DFT results

Ga2Al3P4As (Imm2), at 8 GPa by GGA-PBEsol -> computed band gap 1.2 eV